First-principles data

TiTeHI (space group R3m) (on the lattice of TiSeHI) was studied in HSE06+D3 (remark: without LO-TO splitting), where its highest optical phonon frequency at Γ equals 967 1/cm.
orthorhombic SrCaPt2Mg (space group Imm2) was studied in HISS+SOC, where its theoretical energy band gap equals 0.00 eV.
tetragonal MgHg2Zn2Se5 (space group I-4m2) was studied in PET-OMAD-S (machine-learned potential), where its heat of formation equals -0.58 eV per atom.
cubic MgZnTl2F6 (space group Fm-3m) was studied in mBJ, where its hole effective mass m_h* harmonically averaged over directions equals 1.944 m0.
Within r2SCAN, orthorhombic Ca2SnP2 (space group Cmc2_1) is found to have a hole effective mass m_h* harmonically averaged over directions of 0.536 m0 and a highest phonon frequency at q = 0 for the cell used in the calculation of 318.7 1/cm.
Within LDA, trigonal NbSn3S7Se (space group P3m1) is found to have a near-Fermi-level density of states (DOS, window half-width ≈ 0.4 eV) of 0.218 states/eV per atom.
Within SevenNet-l3i5 (machine-learned potential), trigonal Ba3HfSn2O9 (space group P-3m1) is found to have an incompressibility of 147 GPa.
Within PBEsol, orthorhombic Ti2LiAl3 (space group Cmmm) is found to have an incompressibility of 93 GPa.
Within PBEsol, orthorhombic TaNb3Ni2 (space group Fmm2) (keeping the TaW3Ni2 lattice) is found to have a softest optical mode frequency at q = 0 (negative if unstable) of 106.5 1/cm.
tetragonal Mo2Al (space group I4/mmm) was studied in rVV10, where its mean atomic volume equals 15.9 A^3/atom.
Within PBEsol, orthorhombic Cu2InGaO4 (space group Pmma) (remark: doubtful) is found to have a hole effective mass m_h* harmonically averaged over directions of 2.817 m0.
Within PBEsol, cubic Ta2MoAu (space group Fm-3m) (remark: without LO-TO splitting) is found to have a highest optical phonon frequency at Γ of 198 1/cm.
1T-NbTe2 ([1-100] axis strained uniaxially by -0.5%) was studied in rVV10, where its near-Fermi-level density of states (DOS, window half-width ≈ 0.2 eV) equals 0.718 states/eV per atom, its Fermi-surface average of v_F equals 4.104 10⁵ m/s, its E_strain equals 0.164 meV per atom and its uniaxial normal stress (compression negative) equals -0.402 GPa.
tetragonal Cu2PSe4 (space group I-42m) was studied in SevenNet-l3i5 (machine-learned potential), where its softest optical mode frequency at q = 0 (negative if unstable) equals 42.05 1/cm.
Within HSE06, CsAgO2 (space group C2/c) is found to have a mean interatomic distance between cesium and its 6 nearest neighbouring atoms of 3.147 angstrom.
hexagonal Ti6BSi2 (space group P-62m) was studied in OFR2, where its heat of formation equals -0.68 eV per atom.
rhombohedral MgCd3SeS3 (space group R3m) was studied in MACE-MPA-0 (machine-learned potential), where its incompressibility equals 49 GPa.
ScPtCd (space group I4mm) was studied in PBEsol, where its near-Fermi-level density of states (DOS, window half-width ≈ 0.2 eV) equals 0.320 states/eV per atom, its Fermi-surface average of v_F equals 5.417 10⁵ m/s, its G_VRH equals 46.96 GPa, its aggregate Young's modulus Y (VRH) equals 124.5 GPa, its stiffness matrix element C11 equals 158.2 GPa and its stiffness matrix element C12 equals 126.2 GPa.
Within PBEsol, monoclinic Ba3Sr3Te2Se4 (space group C2) is found to have a heat of formation of -1.94 eV per atom.
Within r2SCAN, orthorhombic Li5Ag3 (space group Cmmm) (remark: without LO-TO splitting) is found to have a highest optical phonon frequency at Γ of 409 1/cm.
Within rMS-RPBEl, Y6NbSe12 (space group R-3) is found to have a theoretical energy band gap of 0.00 eV.
Within GFN1-xTB (tight binding), In2GaP3 (space group Cmc21) is found to have a softest optical mode frequency at q = 0 (negative if unstable) of 43.90 1/cm.
zinc-blende SiGe was studied in LDA, where its theoretical energy band gap equals 0.48 eV. In the lab, Si0.5Ge0.5 (alloy, amorphous) shows an optical gap of 1.43 eV (film, hydrogenated a-Si,Ge:H, about 50 at.% Ge, magnetron sputtered, Tauc plot).
Within LDA, tetragonal AlPO4 (space group I-4) is found to have a heat of formation of -2.88 eV per atom. Experiment gives AlPO4 (phase not stated) a formation enthalpy of -1733.8 kJ/mol (single crystal, 298 K).